Calculated properties

## pristine GaSb(110) surface, etch step (*Cl)(*SbCl)GaCl2 → the surface without it + GaCl3(g) (GaCl3 leaving; once the site has reacted with 3 Cl2), 1.58 nm² cell
HSE06-D3(BJ)//r²SCAN+rVV10 results
remark: not checked against measurements; other bonds change too
reaction energy to the separated products: 0.58 eV
E_des of the gaseous product: 1.74 eV

## non-crystalline In₂O₃, O atom (bonded to 4 In; 3.65 Å from the defect) at an O vacancy (charge 0; the missing O was bonded to 3 In; nearest metals In at 1.9 Å, In at 2.0 Å, In at 2.3 Å, In at 2.5 Å and In at 3.4 Å)
DFT-r2SCAN results
remark: such values missed their lab check; a learned potential made the glass; it may ionize in a larger cell; includes a lasting rearrangement of the glass; the sign means little, as η is near 1
¹⁷O quadrupole coupling constant (C_Q): 1.87 MHz
EFG asymmetry parameter η: 0.92

## gas-phase ion-pair formation e⁻ + Sc(SMe)3 → Sc(SMe)2⁺ + SMe⁻ + e⁻
B2GP-PLYP-D3(BJ)//ωB97X-D3(BJ) results
remark: not checked against measurements
minimum energy thermochemically required for the reaction at 0 K: 8.14 eV

## crystalline GaP (F-43m) containing 6.25 Be_Ga impurities per hundred Ga sites (1.5×10²¹ cm⁻³), periodic array of neutral dopants, at the undoped r2SCAN lattice, no spin-orbit coupling
HSE06 on r²SCAN geometries results
remark: not checked against measurements
valence band maximum relative to the Fermi level: 0.339 eV
CBM position above E_F: 2.574 eV

## cleavage by HF₂⁻ with NH₄⁺ of the Si–N bond of Si(OSiH₃)₂(NH₂)–NHSiH₃, a silicon oxynitride cluster, in aqueous medium, 3 further explicit waters, etchant at 1 mol/L, its parts already together, associative path
r²SCAN-D4/SMD//B3LYP-D4 results
remark: this method missed its lab check
Gibbs energy ΔG at 25 °C of the third intermediate (an adduct) referenced to infinitely separated reactants: -32.2 kJ/mol
fourth transition-state free energy with respect to infinitely separated reactants (silicon–nitrogen bond cleavage, 25 °C): -11.9 kJ/mol
relative Gibbs energy of the post-reaction complex (25 °C, separated reactants as zero): -54.6 kJ/mol

## single Ti adatom on Ti(0001) with the in-plane lattice expanded by 1.5% in both directions
transition-state theory on r²SCAN+rVV10 with PBEsol's prefactor results
remark: not checked against measurements
per-path rate constant for hopping in the lowest-barrier direction at 25 °C: 6.6e+07 s⁻¹
per-path rate constant for hopping in the lowest-barrier direction at 100 °C: 4.7e+08 s⁻¹
per-path rate constant for hopping in the lowest-barrier direction at 250 °C: 4.5e+09 s⁻¹
per-path rate constant for hopping in the lowest-barrier direction at 400 °C: 1.6e+10 s⁻¹

## amorphous gallium zinc oxide with an atomic Ga:Zn ratio of 2:1, Zn atom (neighbours O at 1.94, 1.95 and 1.98 Å; nearest metal Ga at 3.01 Å; 1.77 Å from the defect) at an O vacancy (charge +1; the missing O was bonded to 2 Ga and 1 Zn; nearest metals Ga at 1.6 Å, Zn at 1.8 Å, Ga at 3.1 Å, Zn at 3.3 Å and Ga at 3.5 Å)
DFT-r2SCAN results
remark: not checked against measurements; a learned potential made the glass; the isotropic part lacks core polarization; this form is never the stable one in HSE06
isotropic HFCC of ⁶⁷Zn: 186 MHz
smallest-magnitude principal component of the zinc-67 hyperfine interaction: 179 MHz
intermediate-magnitude principal value of the ⁶⁷Zn hyperfine tensor: 181 MHz
principal ⁶⁷Zn hyperfine coupling constant of largest magnitude: 199 MHz

## amorphous gallium zinc oxide with an atomic Ga:Zn ratio of 1:1, Ga atom (bonded to 4 O; 3.61 Å from the defect) at interstitial H (charge -1; as H on metal; nearest metals Zn at 1.7 Å, Zn at 1.7 Å, Zn at 3.2 Å, Ga at 3.3 Å and Ga at 3.3 Å)
DFT-r2SCAN results
remark: not checked against measurements; a learned potential made the glass; usually not the lowest form at this charge; without the cell's charged background, about 0.2 eV higher per unit of positive charge; with the core hole its sign may differ
Ga 1s XPS binding energy shift (initial-state approximation) referenced to the mean of all Ga sites in the defect-free film: -0.37 eV
initial-state Ga 1s core-level binding energy shift relative to the same atom in the defect-free structure: -0.04 eV

## missing O atom with F added, near the boundary of amorphous HfO₂ on amorphous SiO₂, 2.7 Å into the amorphous HfO2 from interface 1
DFT-r2SCAN results
remark: one site in one model; not checked against measurements
F binding energy at fixed charge state q = +1 (free-atom reference, positive = bound): 6.90 eV
F binding energy at fixed charge state q = 0 (free-atom reference, positive = bound): 6.48 eV

## short-circuited Mo(110)/wurtzite Al₀.₆₇Sc₀.₃₃N(0001)/Mo(110) capacitor, 8 cation planes thick, ordered alloy with zigzag chains of the rarer cation, at -2% biaxial strain, bcc Mo strained to fit the film, abrupt single-domain model
PBEsol on r²SCAN+rVV10 geometries results
remark: not checked against measurements; the electrode is strained by up to 6.3%
out-of-plane electric field E_film (negative if opposed to the polarization P): 3.4 MV/cm

## RhCl(CO)/Rh(100)
rev-vdW-DF2 results
net charge of the adsorbed species by Bader analysis: -0.43 e
ΔΦ (after minus before adsorption) at one adsorbate per 1.16 nm²: 0.21 eV
highest-frequency harmonic mode of the adsorbate: 1809 1/cm

## sinoite (disilicon dinitride oxide), Bi replacing Si (Bi_Si), charge 0, spin 1/2, about C1 symmetry
DD-PBE0 on HSE06 geometries results
N↑ − N↓ summed over all Bi atoms: 0.22 electrons
N↑ − N↓ summed over all N atoms: 0.45 electrons
N↑ − N↓ summed over all O atoms: 0.31 electrons
N↑ − N↓ summed over all Si atoms: 0.01 electrons

## reaction Cu(iPr-amd)* → Cu(CH3CH(CH2)NC(CH3)NCH(CH3)CH3)* + H* on Al-terminated θ-CuAl2(001) precovered with 16.4 H per nm², 1.83 nm² cell, iPr-amd: N,N'-diisopropylacetamidinate
harmonic transition-state theory on r²SCAN+rVV10//rev-vdW-DF2 results
remark: the same calculation in rev-vdW-DF2 missed its lab check on clean surfaces' barriers; the surface itself rearranges; the layer rearranges into a higher form than its reference, and a lower one may exist; may include a further rebuilding of the surface; any barrier to entering the layer is left out; may be too fast, as any rise to the separated fragments isn't counted
base-10 logarithm of the reaction probability per incident gas molecule at 300 °C, if not blocked by the layer: 0.0

## surface reaction HCHO_ads → HCO_ads + H_ads on Ru(0001) with 2.9 × 10¹⁴ cm⁻² of preadsorbed CH₂CHCH₂, 1.02 nm² cell
rev-vdW-DF2 results
remark: this method missed its lab check on clean surfaces' barriers; any barrier to entering the layer is left out
saddle-point energy with respect to the gaseous reactant: -1.34 eV

## MoBr2 adsorbed on Mo/Si-terminated tetragonal MoSi2(110)
optB88-vdW//rev-vdW-DF2 results
remark: the same calculation in rev-vdW-DF2 missed its lab check
formation energy referenced to solid Mo and gas-phase HBr and H₂: -2.74 eV

## gaseous VI2, name: vanadium diiodide
G0W0@ωB97X-D3(BJ)//ωB97X-D3(BJ) results
remark: not checked against measurements
negative of the energy of occupied level 7 relative to vacuum, counted from the highest, degenerate levels grouped: 11.7 eV
negative of the energy of occupied level 8 relative to vacuum, counted from the highest, degenerate levels grouped: 12.3 eV
negative of the energy of occupied level 9 relative to vacuum, counted from the highest, degenerate levels grouped: 20.8 eV

## zinc-blende GaP (space group F-43m), S on P's site next to S on P's site, charge +1, spin 1/2, about C2v symmetry, nucleus: Ga with 2 P at 2.39 to 2.40 Å and 2 S at 2.53 Å, with the most spin
r²SCAN on HSE06 geometries results
remark: this charge is never the stable one; the isotropic part lacks core polarization; in a test radical the isotropic part was over 25% off the all-electron value
⁶⁹Ga isotropic hyperfine coupling: 3413 MHz
axial hyperfine coupling constant b of ⁶⁹Ga (with A∥ = a + 2b): 34.9 MHz

## amorphous In-Ga-Zn oxide (In:Ga:Zn = 2:3:1), O atom (of a hydroxyl; neighbours Zn at 1.94 Å (which has 5 O), In at 2.05 Å (6 O), In at 2.52 Å (6 O); H at 1.004 Å; 1.0 Å from the defect) at interstitial H (charge -1; as a hydroxyl; nearest metals Ga at 2.3 Å, Zn at 2.5 Å, In at 2.6 Å, Ga at 3.1 Å and In at 3.1 Å)
LAK on r²SCAN geometries results
remark: such values missed their lab check; a learned potential made the glass; metals trap two of the electrons, and in HSE06 such forms are almost never as stable as charge +1; includes a lasting rearrangement of the glass; the sign means little, as η is near 1
¹⁷O quadrupole coupling constant (C_Q): -5.10 MHz
EFG asymmetry parameter η: 0.81

## gaseous Zr(MeCp)2(OMe), name: methoxobis(methylcyclopentadienyl)zirconium
binary-encounter-Bethe (BEB) theory on G0W0 levels//ωB97X-D3(BJ) results
remark: not checked against measurements
Maxwellian electron-impact ionization rate coefficient at T_e = 2 eV: 3.1e-15 m³/s
Maxwellian electron-impact ionization rate coefficient at T_e = 3 eV: 1.5e-14 m³/s
Maxwellian electron-impact ionization rate coefficient at T_e = 5 eV: 7.4e-14 m³/s
Maxwellian electron-impact ionization rate coefficient at T_e = 10 eV: 3.2e-13 m³/s

## gas-phase dissociative electron attachment e⁻ + Co(acac)(C2H4) → Co(C2H4) + acac⁻, acac: acetylacetonato
ωB97M-V//ωB97X-D3(BJ) results
remark: not checked against measurements; a ground state's spin is unsure; spin-contaminated
minimum energy thermochemically required for the reaction at 0 K: 1.97 eV

## monoclinic hafnium oxide (space group P2₁/c, monoclinic), Sn–Si complex (Sn_Hf–Si_Hf), charge +1, spin 1/2, about C1 symmetry, nucleus: Si with 4 O at 1.64 to 1.67 Å, part of the defect, 2.84 Å from the atom with the most spin
DFT-HSE06 results
remark: the isotropic part lacks core polarization
eigenvalue of A(²⁹Si) closest to zero: 14.9 MHz
intermediate-magnitude principal value of the ²⁹Si hyperfine tensor: 16.3 MHz
²⁹Si HF tensor principal value A_ii (largest in magnitude): 17.2 MHz

## ordered Hf₀.₅Zr₀.₅O₂ (space group Pc, monoclinic), Y replacing Hf (Y_Hf), polar orthorhombic phase, Hf and Zr in alternate (001) planes, charge +1, spin 1, about C1 symmetry, nucleus: Y with 7 O at 2.15 to 2.40 Å, part of the defect, 4.63 Å from the atom with the most spin
DD-PBE0 on HSE06 geometries results
remark: a lower, rearranged state exists; the defect's images may have set the spin's place; the isotropic part lacks core polarization
⁸⁹Y isotropic hyperfine coupling constant: -1.27 MHz
A_dip(⁸⁹Y) (A∥ = A_iso + 2A_dip): -0.53 MHz

## Si dangling-bond trap with three C back-bonds near the nitridated SiO₂/4H-SiC interface on the polar faces, 0.7 Å into the 4H-SiC from interface 1, the Si face, (0001), of 4H-SiC against nitrided SiO2, total charge 0, reaction: Si-H + HCl → Si-Cl + H2
HISS results
remark: one path at one site in one model; the products have a lower arrangement; not checked against measurements
reverse barrier: 1.42 eV
ΔE_rxn: -0.04 eV

## aqueous reaction Si(OH)3(OC(O)(CH3)) + H3PO4 → CH3COOH + Si(OH)3(OP(O)(OH)2), undissociated molecules at 1 mol/L in pure water, no explicit solvent
ωB97M-V/SMD//B3LYP-D4 results
remark: checked against only a few measurements
change in Gibbs energy on reaction at 25 °C: -15.9 kJ/mol
electronic reaction energy ΔE: -21.4 kJ/mol

## fluorinated alpha-Al₂O₃(0001), 10.2 F/nm², ligand transfer F* + AlCl(CH3)2 → CH3* + AlFCl(CH3), which hands CH3 to a top Al atom (originally bonded to 2 O and 2 F; already with 2 CH3 in place of as many F), 1.37 nm² cell
RPBE//r²SCAN+rVV10 results
remark: r2SCAN+rVV10 missed its lab check on barriers; a lower path may exist; other bonds change too; the barrier may be largely the molecule's release from another site; the product has a lower form; the starting surface has a lower form
effective barrier including desorption, defined as the largest rise from any state to a later state: 4.05 eV

## amorphous 1:2:1 indium-gallium-zinc oxide, O atom (bonded to 2 Ga and 1 Zn; 2.45 Å from the defect) at an O vacancy holding two H (charge 0; as two H on metals; the missing O was bonded to 2 Ga and 1 Zn; nearest metals Zn at 1.7 Å, Ga at 1.9 Å, Ga at 2.1 Å, Ga at 3.1 Å and Zn at 3.3 Å)
LAK on r²SCAN geometries results
remark: such values missed their lab check; a learned potential made the glass
¹⁷O quadrupole coupling constant (C_Q): -4.56 MHz

## bare β-Si3N4(10-10), C atom (in C2H6N; bonded to 3 H and N; one of 2 alike) of reacted Hf(NMe2)4 (split into C6H17HfN3 (on N and Si), H (on N) and C2H6N (on Si)), coverage 0.76 per nm²
r²SCAN+rVV10 results
remark: other products may be lower
minimum C–H bond length: 1.09 angstrom
C-H bond length (max): 1.10 angstrom
C-N bond distance: 1.46 angstrom
height above the topmost non-hydrogen atom of the adsorbate-free surface: 2.7 angstrom

## monoclinic ZrO2 (space group P21/c), Ca on Zr's site next to F on O's site, charge 0, spin 1/2, on the O site with 3 Zr at a mean 2.09 Å, about C1 symmetry, nucleus: Zr with 7 O at 2.05 to 2.27 Å, 3.24 Å from the atom with the most spin
DD-PBE0 on HSE06 geometries results
remark: this charge is never the stable one
quadrupole interaction constant eQV_zz/h for zirconium-91: -23.9 MHz
net spin within the atom's Voronoi cell: -0.003 electrons

## interstitial Ti atom in Si-rich hydrogenated amorphous silicon nitride (a-SiN:H) containing 13 at.% H, charge 0, mean over cells' lowest sites
HSE06 on r²SCAN geometries results
remark: not checked against measurements; the glass is a bond-switching model
solution energy relative to an isolated Ti atom: -4.01 eV

## two-HF pathway for Mo–O cleavage in the MoO₂(OH)-OMoO₂OH model of MoO₃ in aqueous solution, 3 further explicit waters, etchant at 1 mol/L, its parts already together, a path on which the metal first binds the new group
ωB97M-V/SMD//B3LYP-D4 results
remark: this method missed its lab check; the change with temperature is unreliable; a lower path may exist; the metal has fewer neighbors than in many solids, so may react far more easily than its film; the metal may hold too few waters; ωB97M-V's barriers on metals are below measured ones; forms with a further bridge, which can be much lower, were left out
Gibbs free energy barrier at 80 °C (largest rise from the reactants or any preceding minimum): 29.7 kJ/mol
per-bond log10 TST rate (rate in s⁻¹) for 1 M preassociated etchant at T = 80 °C: 8.5

## GaSb (F-43m) with C on 6.25% of the Ga sites (1.1×10²¹ cm⁻³), periodic array of neutral dopants, at the undoped r2SCAN+rVV10 lattice, no spin-orbit coupling
TASK on r²SCAN geometries results
remark: not checked against measurements; its carriers are neither clearly free nor bound
VBM shift upon doping, with host-core alignment: -0.066 eV
valence-band-edge spectral weight after doping: 93 %
C contribution to the valence band maximum: 1.4 %

## sixfold-coordinated site on GaF₃(01-12), reaction Ga(hfac)3* → Ga vacancy + Ga(hfac)3(g) at a top Ga atom (originally bonded to 6 F), 2.01 nm² cell
rev-vdW-DF2//r²SCAN+rVV10 results
remark: not checked against measurements; a state may be metastable
energy change on desorption of the etch product: 1.67 eV